Q: What does WC give for ordered W1.5Mo0.5AlC (P3m1, trigonal)?
A: The density of states within about 0.2 eV of the Fermi energy is 0.581 states/eV per atom.